Computed values

At the ωB97M-V//ωB97X-D3(BJ) level, the reaction IrOF⁺(g) → IrO(g) + F⁺(g) (remark: not checked against measurements; a ground state's spin is unsure) shows a dissociation energy at 0 K of 11.99 eV. According to ωB97M-V//ωB97X-D3(BJ), the dissociation of rearranged TiCl₃(O₂CH)⁺ into TiCl₂(O₂CH)⁺ and Cl in the gas phase (remark: not checked against measurements) has a dissociation energy at 0 K of 0.88 eV. At the ωB97M-V//ωB97X-D3(BJ) level, the gas-phase dissociation SiH3Et⁺ → SiH3 + C2H5⁺ (remark: not checked against measurements) shows a dissociation energy at 0 K of 1.89 eV. According to ωB97M-V//ωB97X-D3(BJ), removal of a neutral NH₂ fragment from SiF₂(NH₂)₂⁺ in vacuum to leave SiF₂(NH₂)⁺ (remark: not checked against measurements) has a dissociation energy at 0 K of 2.80 eV. According to ωB97M-V//ωB97X-D3(BJ), F loss from CrF₃⁺ to give CrF₂⁺ in the gas phase (remark: not checked against measurements) has a dissociation energy at 0 K of 2.88 eV. According to ωB97M-V//ωB97X-D3(BJ), the gas-phase dissociation NbOCl⁺ → NbCl + O⁺ (remark: not checked against measurements) has a dissociation energy at 0 K of 13.30 eV. At the ωB97M-V//ωB97X-D3(BJ) level, the gas-phase dissociation Ga(OiPr)⁺ → Ga + OiPr⁺ (rearranged) (remark: not checked against measurements) shows a dissociation energy at 0 K of 0.81 eV. According to ωB97M-V//ωB97X-D3(BJ), the gas-phase dissociation Hf(CH2Ph)Cl3⁺ (rearranged) → HfCl3 + CH2Ph⁺ (remark: not checked against measurements) has a dissociation energy at 0 K of 2.61 eV. At the ωB97M-V//ωB97X-D3(BJ) level, the gas-phase dissociation AsMe2(iPr)⁺ → AsMe2 + iPr⁺ (remark: not checked against measurements) shows a dissociation energy at 0 K of 1.99 eV. At the ωB97M-V//ωB97X-D3(BJ) level, the gas-phase dissociation Hf(NHMe)(OMe)3⁺ → Hf(OMe)3 + NHMe⁺ (rearranged) (remark: not checked against measurements) shows a dissociation energy at 0 K of 2.49 eV. According to ωB97M-V//ωB97X-D3(BJ), the gas-phase dissociation OF2⁻ (much stretched) → OF⁻ + F (remark: not checked against measurements) has a dissociation energy at 0 K of 1.93 eV. According to ωB97M-V//ωB97X-D3(BJ), H loss from SbH₃⁺ to give SbH₂⁺ in the gas phase (remark: not checked against measurements) has a dissociation energy at 0 K of 2.14 eV. According to ωB97M-V//ωB97X-D3(BJ), the gas-phase dissociation Si(NHSiMe3)⁻ → Si + NHSiMe3⁻ (remark: not checked against measurements; a ground state's spin is unsure) has a dissociation energy at 0 K of 3.07 eV. According to ωB97M-V//ωB97X-D3(BJ), the gas-phase dissociation AsH2(tBu)⁺ → AsH(tBu)⁺ (rearranged) + H (remark: not checked against measurements) has a dissociation energy at 0 K of 2.23 eV. At the ωB97M-V//ωB97X-D3(BJ) level, the gas-phase dissociation BMe2(NMe2)⁺ → BMe(NMe2) + CH3⁺ (remark: not checked against measurements) shows a dissociation energy at 0 K of 5.77 eV. At the ωB97M-V//ωB97X-D3(BJ) level, the gas-phase dissociation RuO2(OH)⁻ → RuO2⁻ + OH (remark: not checked against measurements) shows a dissociation energy at 0 K of 3.67 eV. According to ωB97M-V//ωB97X-D3(BJ), the gas-phase dissociation InMe2Br⁻ → InMeBr⁻ + CH3 (remark: not checked against measurements) has a dissociation energy at 0 K of 1.40 eV. At the ωB97M-V//ωB97X-D3(BJ) level, the gas-phase dissociation GaF3(py)⁻ → GaF3⁻ + pyridine (py: pyridine) (remark: not checked against measurements) shows a dissociation energy at 0 K of 1.13 eV. According to ωB97M-V//ωB97X-D3(BJ), the gas-phase dissociation Me2C=CH2⁺ → CH3C(CH2)2⁺ + H (parent molecule: isobutene) (remark: not checked against measurements) has a dissociation energy at 0 K of 2.64 eV. At the ωB97M-V//ωB97X-D3(BJ) level, the gas-phase dissociation PtMe⁺ → Pt + CH3⁺ (remark: not checked against measurements; spin-contaminated; lacks the spin-orbit correction; a ground state's spin is unsure) shows a dissociation energy at 0 K of 3.91 eV. At the ωB97M-V//ωB97X-D3(BJ) level, removal of a neutral PF₃ fragment from Fe(PF₃)₃⁺ in vacuum to leave Fe(PF₃)₂⁺ (remark: not checked against measurements) shows a dissociation energy at 0 K of 0.77 eV. According to ωB97M-V//ωB97X-D3(BJ), the gas-phase dissociation InMe(OEt)⁺ → In(OEt)⁺ + CH3 (remark: not checked against measurements) has a dissociation energy at 0 K of 2.45 eV. At the ωB97M-V//ωB97X-D3(BJ) level, the gas-phase dissociation Ir(acac)(C2H4)⁺ → Ir(acac)⁺ + C2H4 (acac: acetylacetonato) (remark: not checked against measurements) shows a dissociation energy at 0 K of 2.42 eV. According to ωB97M-V//ωB97X-D3(BJ), the gas-phase fragmentation of the Ru(C₆H₆)⁻ anion to Ru⁻ + C₆H₆ (remark: not checked against measurements; unsure, as CCSD(T) disagrees; an atom's spin-orbit lowering may be too small) has a dissociation energy at 0 K of 1.22 eV. At the ωB97M-V//ωB97X-D3(BJ) level, the gas-phase dissociation RuCp(allyl)(CO)⁻ (rearranged) → RuCp(allyl)⁻ + CO (remark: not checked against measurements; far from the other functionals; the ion is at best metastable) shows a dissociation energy at 0 K of 1.18 eV. At the ωB97M-V//ωB97X-D3(BJ) level, the gas-phase dissociation InMe2(dmp)⁺ → InMe2⁺ + dmp (dmp: 3-dimethylaminopropyl) (remark: not checked against measurements) shows a dissociation energy at 0 K of 2.06 eV. At the ωB97M-V//ωB97X-D3(BJ) level, gas-phase cleavage of Sn(NH₂)₄⁺ into Sn(NH₂)₃ and NH₂ with charge retention on NH₂ (remark: not checked against measurements) shows a dissociation energy at 0 K of 5.83 eV. According to ωB97M-V//ωB97X-D3(BJ), the reaction LaF₃⁺(g) → LaF₂(g) + F⁺(g) (remark: not checked against measurements) has a dissociation energy at 0 K of 12.49 eV. According to ωB97M-V//ωB97X-D3(BJ), the gas-phase dissociation HfCpF⁻ → HfF + Cp⁻ (remark: not checked against measurements) has a dissociation energy at 0 K of 3.01 eV. According to ωB97M-V//ωB97X-D3(BJ), the gas-phase dissociation CoH(CO)4⁻ (rearranged) → CoH(CO)3⁻ + CO (remark: not checked against measurements; the double hybrid and the other functionals disagree) has a dissociation energy at 0 K of 0.14 eV. At the ωB97M-V//ωB97X-D3(BJ) level, anion dissociation (MoH₂Cl₂⁻ → MoHCl₂ + H⁻, gas phase) (remark: not checked against measurements) shows a dissociation energy at 0 K of 4.18 eV. According to ωB97M-V//ωB97X-D3(BJ), the gas-phase dissociation [(AlMe2Cl)2]⁻ (rearranged) → AlMe2Cl⁻ + AlMe2Cl (remark: not checked against measurements) has a dissociation energy at 0 K of 1.38 eV.